Computed values

GaIrSi [P2/m], 1 + 1 superlattice / r2SCAN meta-GGA / average bond length from Ga to its 5 closest atoms 2.552 angstrom / average bond length from Si to its 5 closest atoms 2.547 angstrom